DFT results

| crystal | symmetry | method | result |
|---|---|---|---|
| Sr3PbO4 | Fmm2, orthorhombic | hybrid DFT (HSE06) | V/N 17.4 Å^3/atom |
| La3GaOS5 | Pnma, orthorhombic | DFT (r2SCAN) | hydrogenic donor ionization energy E_D 26.96 meV; a_B* of a hydrogen-like donor 13.7 Å; static permittivity ε_s in the screened Coulomb potential of a point charge 19.2 |
| Ba2Sc6C3Te6 | P-31m, trigonal | DFT (r2SCAN) | bulk modulus 68 GPa |
| CoReN2 | Pmm2, orthorhombic | DFT (r2SCAN) | crystal density 10.58 g cm⁻³; atomization energy per atom 5.49 eV atom⁻¹; Fermi-level density of states 0.196 per eV per atom |
| Co2IrPd7 | P4/mmm, tetragonal | DFT (r2SCAN) | highest magnetic moment on any atom 2.28 Bohr magnetons; μ_0M 0.63 T; magnitude of the spin polarization at the Fermi level 64 %; energy gain of the FM state over the most stable alternative spin configuration 15.5 meV per magnetic atom |
| Ba2La3Pd9P7 | P-6, hexagonal | r2SCAN+rVV10 | heat of formation -1.00 eV atom⁻¹ |
| RaBe2As2 | I4/mmm, tetragonal | r2SCANh | computed minimum vertical gap between the valence and conduction bands 1.22 eV; computed band gap with SOC 0.90 eV; crystal density 6.34 g cm⁻³; energy relative to the most stable decomposition products -75 meV/atom |
| CoOsAl2 | Fm-3m, cubic | DFT (r2SCAN) | crystal density 9.99 g cm⁻³; energy relative to the most stable decomposition products 5 meV/atom; atomization energy per atom 5.51 eV atom⁻¹; Fermi-level density of states 0.28 per eV per atom |